Computed values

Sr2PbTiO6 in Fm-3m by GGA-PBEsol → V/N 13.3 Å³/atom
SnPbLi in P6_3/mmc by LDA → V/N 25.1 Å³/atom